First-principles data

r2SCAN meta-GGA run on (101) KGaPo₂ surface (I4/mcm), t_film = 5.5 Å finished: electron affinity = 2.76 eV
LDA+U run on FePb2C6N6 (P-3), sheet, 2 layers finished: electron affinity = 1.32 eV
HSE06 hybrid DFT run on (001) CsKO surface (C2/m), t_film = 6.8 Å finished: electron affinity = 1.07 eV
HSE12s run on (110) CdSn₄Te₅ surface (I4), t_film = 20.9 Å (remark: doubtful: this k-mesh is coarse for a metal) finished: electron affinity = 4.27 eV
r2SCAN meta-GGA run on (001) monoclinic ZrO₂ surface, t_film = 5.2 Å finished: electron affinity = 2.98 eV [experimental value: ZrO2 (phase not stated): electron affinity 2.4 eV]
DFT-LDA run on (100) MgCd₂Hg₂S₅ surface (I-4m2), t_film = 4.1 Å finished: electron affinity = 3.86 eV
DFT-LDA run on (110) Al₂GeS surface (I-42d), t_film = 7.9 Å finished: electron affinity = 4.30 eV
MS-PBEl run on CdZnSeTe (Cc), (010) surface, 17.2 Å film finished: electron affinity = 3.91 eV
PBEsol+U run on ordered Mg₀.₅Hg₀.₅S, (010)-oriented film, thickness: approx. 9 Å, indexing: ordered cell, substitution: Pb for outermost Hg finished: electron affinity = 4.76 eV
r2SCAN+D3(BJ)-ATM run on (100) Ga₄Al₂AsSb₅ surface (C2), t_film = 6.4 Å finished: electron affinity = 4.69 eV
HSE06 hybrid DFT run on CsCuS (Cmcm), (100) surface, 7.9 Å film finished: electron affinity = 2.09 eV
r2SCAN+rVV10 run on Pb5STe4 (C2/m), (010) surface, 4.5 Å film finished: electron affinity = 3.39 eV
r2SCAN meta-GGA run on (11-20) Cd₃Zn₂S₂Te₃ surface (R3m), t_film = 4.3 Å finished: electron affinity = 3.24 eV
DFT-LDA run on (010) In₄AlAs₃Sb₂ surface (Cm), t_film = 8.7 Å finished: electron affinity = 4.01 eV
HSEsol run on (010) CaAuBiSe₃ surface (P2₁/m), t_film = 4.0 Å finished: electron affinity = 3.89 eV
DFT (PBEsol) run on (010) KCNSe surface (Pbcm), t_film = 16.7 Å finished: electron affinity = 1.96 eV